Computed values

Sn$_{2}$CuZnO$_{6}$ [R3] by r2SCAN meta-GGA (remark: doubtful: the cell and its end members may not have kept one structure) → energy of mixing from ZnSnO3 and CuSnO3 in the R-3 structure 6.387 meV/atom